Simulation summary

HSE06 run on 4H-carborundum (P6_3mc, No. 186), Os(Si), in its lowest form at each charge (remark: its two charges lie on unlike sites or axes; not checked against measurements) finished: defect level E(+1/0) − Ev, hydrostatic strain with ΔV/V₀ = -1.5% = 1.057 eV, defect level E(+1/0) − Ev, hydrostatic strain with ΔV/V₀ = +1.5% = 1.033 eV, (+1/0) charge transition level above the VBM at -2% biaxial strain in the (001) plane = 0.961 eV, (+1/0) charge transition level above the VBM at +2% biaxial strain in the (001) plane = 0.969 eV, (+1/0) charge transition level above the VBM at -1% strain under uniaxial stress along [100], most favorable defect orientation = 0.985 eV, (+1/0) charge transition level above the VBM at +1% strain under uniaxial stress along [100], most favorable defect orientation = 1.016 eV